{"compound": "Sn6SiC", "space_group": "P3m1", "system": "(0001)-plane biaxial strain: -0.75%", "method": "PET-OMat-S (machine-learned potential)", "lowest optical phonon at the zone centre (negative if imaginary) [cm⁻¹]": 21.04}
{"compound": "LuScSe2", "space_group": "P4/mmm", "method": "PBEsol", "elastic Debye temperature [K]": 271.6}
{"compound": "Na2LiH3I2ClBr3", "space_group": "P1", "method": "PBEsol", "electron effective mass [electron masses]": 0.36}
{"compound": "Ba2Ca2P2O", "space_group": "I4/mmm", "method": "HSE06", "computed band gap [eV]": 1.14}
{"compound": "Sc2In2Y3N7", "space_group": "R3m", "method": "r2SCAN", "formation energy [eV per atom]": -1.42}
{"compound": "WCo", "space_group": "Pmma", "method": "PBEsol", "lowest optical phonon at the zone centre (negative if imaginary) [cm⁻¹]": 71.45}
{"compound": "Ta3CrMo2", "space_group": "P4/mmm", "method": "r2SCAN", "volume [Å³ per atom]": 16.0}
{"compound": "In2ZnHfN4", "space_group": "Pm", "method": "MACE-MPA-0 (machine-learned potential)", "remark": "without LO-TO splitting", "highest zone-center phonon [cm⁻¹]": 643}
{"compound": "BaAgGa", "space_group": "P4/nmm", "method": "r2SCAN", "density of states within about 0.2 eV of the Fermi level [states/eV per atom]": 0.783, "Drude plasma energy (mean over directions) [eV]": 3.658, "Drude plasma energy (in the basal plane) [eV]": 4.319, "Drude plasma energy (along c) [eV]": 1.685, "resistivity times mean free path, ρλ (mean over directions) [10⁻¹⁶ Ω m²]": 17.39, "resistivity times mean free path, ρλ (in the basal plane) [10⁻¹⁶ Ω m²]": 12.46}
{"compound": "MgCd3SeTe2S", "space_group": "Pm", "method": "PBEsol", "remark": "without LO-TO splitting", "highest zone-center phonon [cm⁻¹]": 332}
{"compound": "CaCuAl", "space_group": "I4/mmm", "method": "r2SCAN", "resistivity times mean free path, ρλ (along c) [10⁻¹⁶ Ω m²]": 132.4, "energy relative to the P-62m structure [meV/atom]": -19.62}
{"compound": "Cu2ZnSnSeTe3", "space_group": "Cm", "system": "+1% biaxial strain in the (001) plane", "method": "r2SCAN", "remark": "without LO-TO splitting", "highest zone-center phonon [cm⁻¹]": 200}
{"compound": "Nb11Os", "space_group": "Immm", "method": "r2SCAN", "lattice constant a [Å]": 4.640, "lattice constant b [Å]": 6.566, "lattice constant c [Å]": 13.83, "density [g/cm³]": 9.553, "mean distance to the nearest neighbour [Å]": 2.801, "shortest distance from Os to its first shell of neighbours [Å]": 2.781}
{"compound": "LaRu2GeAs", "space_group": "I4mm", "method": "PET-OMat-S (machine-learned potential)", "shear modulus (Hill average) [GPa]": 66.15, "Young's modulus (Hill average) [GPa]": 166.6, "elastic constant C11 [GPa]": 215.3, "elastic constant C12 [GPa]": 94.56, "elastic constant C13 [GPa]": 69.72, "elastic constant C33 [GPa]": 157.2}
{"compound": "AlZr", "space_group": "P4/nmm", "method": "SCAN+rVV10", "density of states within about 0.2 eV of the Fermi level [states/eV per atom]": 0.863, "mean Fermi velocity [10⁵ m/s]": 3.793}
{"compound": "HgSnS", "space_group": "P3m1", "method": "LDA", "volume [Å³ per atom]": 22.6}